First-principles data

α-cristobalite SiO2(101) at a single-silanol coverage of 4.9 groups/nm², etch step (*O)3SiCl + HCl(g) → (*O)2SiCl2 + *OH (HCl breaking the Si-O back bond), cell area 1.63 nm² by RPBE//r2SCAN+rVV10 (remark: r2SCAN+rVV10 missed its lab check on barriers) -> activation energy from the adsorbed state 1.81 eV, saddle-point energy relative to the separated-reactant asymptote 1.74 eV, energy barrier for the reverse reaction 0.42 eV
otherwise Br-terminated Si(001)-(2×1), reaction Ge2H6(g) → GeH3* + GeH3* (dissociative adsorption) at the two atoms of one dimer (bare Si and bare Si), 2.36 nm² supercell by HSE06-D3(BJ)//r2SCAN+rVV10 (remark: r2SCAN+rVV10 missed its lab check on barriers; a lower path may exist) -> activation energy from the adsorbed state 0.55 eV, ΔE_TS with reactants at infinite separation as reference -0.40 eV, activation energy for the back reaction 2.36 eV, overall barrier height, largest energy difference between any state and a later, higher one 0.55 eV
NH2/NH-terminated amorphous Si3N4 (4.3 NH2/nm², 4.3 NH/nm²), reaction N-H* + AlMe2(OiPr) → N-AlMe(OiPr)* + CH4 (AlMe2(OiPr) = isopropoxodimethylaluminium), surface cell area 1.16 nm² by r2SCAN+rVV10 (remark: this method missed its lab check on barriers; its edge-sharing tetrahedra may be unusually reactive; one patch of a glass that a learned potential made; the slab has a lower form) -> activation barrier from the adsorbed state 1.26 eV, ΔE‡ relative to the separated reactants -0.72 eV